| Compound | Space group | Case | Method | Remark | Maximum zone-center phonon frequency (no LO-TO splitting) [cm^-1] |
|---|---|---|---|---|---|
| Sn₅Si₃ | P-43m, No. 215 | - | r2SCAN meta-GGA | without LO-TO splitting | 335 |
| Bi₂O₂Se | I4/mmm, No. 139 | (110) in-plane biaxial strain of +3.6% | DFT (PBEsol) | without LO-TO splitting | 450 |
| FeTi | Pm-3m, No. 221 | - | r2SCAN meta-GGA | without LO-TO splitting | 260 |
| PtS₂ | - | two-dimensional structure, constrained to the PtSe₂ lattice | PW91 | without LO-TO splitting | 306 |